{"formula": "Al2Sr3As3P", "sg": "C2", "case": "+2.4% uniaxial strain along [100], other dimensions held", "xc": "r²SCANh", "computed E_gap [eV]": 2.02}